Computed values

According to HSE06, MoH₂F₈ [Cmc2₁] has a computed least direct gap of 5.42 eV.
At the HSE06 level, Na₃AlSiO₄(CO₃) [P2₁/m] shows a computed least direct gap of 6.08 eV, a density of 2.85 g/cm³ and an energy above competing phases of 34 meV/atom.
According to r2SCAN, NbO(AsO4) [P4/n] has a computed least direct gap of 3.82 eV.
According to r2SCAN, Ba₂Bi₂OSe₄ [P2₁/m] has a computed least direct gap of 1.90 eV.
At the HSE06 level, Cu₂GeSb₂S₆ [P-42m] shows a computed least direct gap of 1.74 eV and a computed band gap with spin-orbit coupling of 1.69 eV.
According to r²SCAN+rVV10, AgAuCF₆ [P1] has a computed least direct gap of 2.60 eV.
At the HSE06 level, CdAlSiAs₃ [I-42d] shows a computed least direct gap of 1.70 eV, a density of 4.61 g/cm³ and an energy above competing phases of 21 meV/atom.
At the r²SCAN+rVV10 level, Cu₃Sn₂O₅ [P4/nmm] shows a computed least direct gap of 0.11 eV.
At the HSE06 level, PdHfF₆ [R-3] shows a computed least direct gap of 4.46 eV.
According to r²SCAN+rVV10, CoGeNS2 [Pnma] has a computed least direct gap of 0.12 eV.
At the HSE06 level, Ca₃MoO₆ [R-3] shows a computed least direct gap of 4.02 eV and a computed band gap with spin-orbit coupling of 4.01 eV.
At the HSE06 level, As₂TeS₂ [Cmc2₁] shows a computed least direct gap of 1.73 eV and a computed band gap with spin-orbit coupling of 1.61 eV.
According to r²SCANh, NiSnO3 [R-3] has a computed least direct gap of 3.18 eV, a density of 6.80 g/cm³ and an energy above competing phases of 58 meV/atom.
According to r2SCAN, Mg₂MoO₅ [Cc] has a computed least direct gap of 3.09 eV.
According to r2SCAN, BaPt₂O₅ [P-6m2] has a computed least direct gap of 1.50 eV.
According to HSE06, TeClF₃ [P4₁] has a computed least direct gap of 5.32 eV.
At the r²SCAN+U level, FeTiO3F [Cc] shows a computed least direct gap of 2.64 eV.
According to HSE06, Na₂TeI₆ [P312] has a computed least direct gap of 2.67 eV and a computed band gap with spin-orbit coupling of 2.12 eV.
At the HSE06 level, La₂CuTiO₆ [P2/c] shows a computed least direct gap of 2.65 eV, a density of 6.12 g/cm³ and an energy above competing phases of 97 meV/atom.
According to r²SCANh, AlV₂O₄ [I4₁md] has a computed least direct gap of 1.34 eV, a density of 4.59 g/cm³ and an energy above competing phases of -49 meV/atom.
At the HSE06 level, ordered MgHf₀.₅Zr₀.₅O₃ [R3] shows a computed least direct gap of 6.46 eV.
At the HSE06 level, Se₄Br₂ [C2] shows a computed least direct gap of 1.60 eV.
According to r2SCAN, BaAlRhO₄ [P4/nmm] has a computed least direct gap of 0.54 eV.
According to HSE06, Ba₃Ti₂O₇ [Fmm2] has a computed least direct gap of 4.03 eV.
At the HSE06 level, Sc₂TiO₅ [Cm] shows a computed least direct gap of 5.12 eV.
According to r²SCAN+rVV10, PtIn₂Se₅ [C2/c] has a computed least direct gap of 1.16 eV.
At the HSE06 level, Cu₃VO₆ [P-1] shows a computed least direct gap of 2.35 eV and a density of 5.15 g/cm³.
At the HSE06 level, BaReO₃ [Pm-3m] shows a computed least direct gap of 2.83 eV, a density of 9.41 g/cm³ and an energy above competing phases of 32 meV/atom.
According to HSE06, Y2Mn3Se3Br6 [R3c] has a computed least direct gap of 2.61 eV.
According to HSE06, CuZnGaS₃ [P2₁] has a computed least direct gap of 2.48 eV and a computed band gap with spin-orbit coupling of 2.47 eV.
According to HSE06, Ca₂Si [P-62m] has a computed least direct gap of 0.38 eV. When Ca2Si (Pnma) is measured, the band gap is 0.9 eV (298 K, from conductivity slope or optical absorption edge, not stated which).
According to r2SCAN, BaZn₃O₄ [Pmn2₁] has a computed least direct gap of 1.78 eV.